Simulation summary

[r²SCAN + harmonic transition-state theory] O₂Si≡Si• centre near the SiO2/Si(110) interface, 1.4 Å into the amorphous SiO2 from interface 1, total charge 0, reaction: Si-H + NH3 → Si-NH2 + H2 (remark: one path at one site in one model; an end point may not be fully relaxed; more than one step, with one saddle converged; only H's modes are counted; no tunnelling; not checked against measurements): ratio of reverse rate constants for H and D, kr(H)/kr(D), at 125 °C = 1.7, ratio of reverse rate constants for H and D, kr(H)/kr(D), at 400 °C = 1.9